First-principles data

formula; system; functional; remark; result
bare Ru(0001); "Cl atom (in Cl4W; bonded to W) of the adsorbed product of the step WCl5 → WCl4* + Cl*, coverage 0.99 per nm²"; PBEsol ΔSCF on r2SCAN+rVV10 geometries; "not checked against measurements; the product may have lower forms"; core-level Cl 2p3/2 binding-energy shift (relative to Cl bonded to H in gaseous HCl, after adding the adsorbate-free surface's work function) -4.01 eV
bare NiSi(010), in the setting Pnma, whose b is the shortest axis; Cl atom (bonded to Ti, and to Ni of the surface) of intact adsorbed TiCl4, coverage 0.89 per nm²; r2SCAN ΔSCF on r2SCAN+rVV10 geometries; "not checked against measurements; the thin slab distorts; the surface is metastable, as it has a lower form; may be in another magnetic state; at best metastable, as a reacted form is lower"; "core-level Cl 2p3/2 binding-energy shift (relative to Cl bonded to Ti in gaseous TiCl4, after adding the adsorbate-free surface's work function) -3.00 eV; initial-state part of the Cl 2p3/2 shift (relative to Cl bonded to Ti in gaseous TiCl4, after adding the adsorbate-free surface's work function) -0.26 eV; final-state (screening) part of the Cl 2p3/2 shift (relative to Cl bonded to Ti in gaseous TiCl4, after adding the adsorbate-free surface's work function) -2.74 eV"
silanol-terminated SiO2 (α-cristobalite, (101) face) with 4.9 single ≡Si–OH sites per nm²; "Cl atom (in C3H7Cl3MoO; bonded to Mo; accepting an H bond from O; one of 3 alike) of the adsorbed product of the step O-MoCl4* + iPrOH → O-MoCl3(OiPr)* + HCl (earlier: MoCl5 binds at O-H and loses Cl as HCl), coverage 0.61 × 10¹⁴ cm⁻²"; r2SCAN ΔSCF on r2SCAN+rVV10 geometries; "not checked against measurements; the product may have lower forms"; "core-level Cl 2p3/2 binding-energy shift (relative to Cl bonded to H in gaseous HCl) -2.96 eV; initial-state part of the Cl 2p3/2 shift (relative to Cl bonded to H in gaseous HCl) -0.44 eV; final-state (screening) part of the Cl 2p3/2 shift (relative to Cl bonded to H in gaseous HCl) -2.52 eV"
bare Ir(111); "Cl atom (in CH3Cl2Si; bonded to Si) of reacted SiMeCl3 (split into CH3Cl2Si (on Ir) and Cl (on Ir)), coverage 0.98 per nm²"; PBEsol ΔSCF on r2SCAN+rVV10 geometries; "not checked against measurements; other products may be lower"; core-level Cl 2p3/2 binding-energy shift (relative to Cl bonded to Si in gaseous SiMeCl3, after adding the adsorbate-free surface's work function) -1.92 eV
clean Mo(110); Cl atom (bonded to Si) of intact adsorbed SiCl4, coverage 0.89 × 10¹⁴ cm⁻²; PBEsol ΔSCF on r2SCAN+rVV10 geometries; "not checked against measurements; at best metastable, as a reacted form is lower; a charge-transfer final state, so the main line may lie higher"; core-level Cl 2p3/2 binding-energy shift (relative to Cl bonded to Si in gaseous SiCl4, after adding the adsorbate-free surface's work function) -1.34 eV
am-Al2O3 with a surface OH concentration of 7.2 per nm²; "Cl atom (bonded to Hf; accepting an H bond from O) of intact adsorbed HfCp2Cl2, coverage 0.90 × 10¹⁴ cm⁻²"; PBEsol ΔSCF on r2SCAN+rVV10 geometries; "not checked against measurements; one small patch, and a learned potential made the glass; the surface is metastable, as it has a lower form"; core-level Cl 2p3/2 binding-energy shift (relative to Cl bonded to Hf in gaseous HfCp2Cl2) -1.16 eV
InGaZnO4 (amorphous, bare surface); Cl atom (bonded to Hf, and to Zn of the surface) of intact adsorbed HfCl4, coverage 0.86 × 10¹⁴ cm⁻²; PBEsol ΔSCF on r2SCAN+rVV10 geometries; "not checked against measurements; one small patch, and a learned potential made the glass"; core-level Cl 2p3/2 binding-energy shift (relative to Cl bonded to Hf in gaseous HfCl4) -1.21 eV
clean (110) surface of RuAl; "Cl atom (bonded to Si, and to Ru of the surface; one of 2 alike) of intact adsorbed SiHCl3, coverage 1.00 × 10¹⁴ cm⁻²"; r2SCAN ΔSCF on r2SCAN+rVV10 geometries; "not checked against measurements; at best metastable, as a reacted form is lower"; "core-level Cl 2p3/2 binding-energy shift (relative to Cl bonded to Si in gaseous SiHCl3, after adding the adsorbate-free surface's work function) -1.20 eV; initial-state part of the Cl 2p3/2 shift (relative to Cl bonded to Si in gaseous SiHCl3, after adding the adsorbate-free surface's work function) 1.34 eV; final-state (screening) part of the Cl 2p3/2 shift (relative to Cl bonded to Si in gaseous SiHCl3, after adding the adsorbate-free surface's work function) -2.54 eV"
hydroxylated m-HfO2(-111) with terminal and bridging OH coverages of 2.3 and 2.3 nm⁻²; "Cl atom (in Cl5Si2; bonded to Si; one of 3 alike) of the adsorbed product of the step O-H* + Si2Cl6 → O-Si(SiCl3)Cl2* + HCl (SiCl3 = trichlorosilyl), coverage 0.76 × 10¹⁴ cm⁻²"; r2SCAN ΔSCF on r2SCAN+rVV10 geometries; "not checked against measurements; the product may have lower forms"; "core-level Cl 2p3/2 binding-energy shift (relative to Cl bonded to Si in gaseous Si2Cl6) -2.12 eV; initial-state part of the Cl 2p3/2 shift (relative to Cl bonded to Si in gaseous Si2Cl6) -1.29 eV; final-state (screening) part of the Cl 2p3/2 shift (relative to Cl bonded to Si in gaseous Si2Cl6) -0.83 eV"
OH/H-terminated Si(100)-(2×1) (one of each per dimer, all OH on the same side of the dimer row); "Cl atom (in Cl2Hf; bonded to Hf; one of 2 alike) of the adsorbed product of the step O-H* + O-HfCl3* → (O)2HfCl2* + HCl (earlier: HfCl4 binds at O-H and loses Cl as HCl), coverage 0.85 × 10¹⁴ cm⁻²"; PBEsol ΔSCF on r2SCAN+rVV10 geometries; "not checked against measurements; the product may have lower forms"; core-level Cl 2p3/2 binding-energy shift (relative to Cl bonded to Hf in gaseous HfCl4) -2.14 eV